First-principles data

a learned potential, quasi-harmonic to first order, on a structure that the potential relaxed and DFT didn't predicts that LiCuSe in No. 216 has an average linear thermal expansion coefficient at room temperature (machine-learning potential) of 23.0 ppm/K, a mean Grüneisen constant at room temperature using a machine-learned force field of 1.75, a constant-volume temperature derivative of pressure at room temperature from a machine-learned force field of 4.05 MPa/K, an axial thermal expansivity along a at room temperature using a machine-learned force field of 23.0 ppm/K, an αb (300 K, MLIP) of 23.0 ppm/K and a thermal expansion coefficient along the c axis at room temperature from a machine-learned potential of 23.0 ppm/K.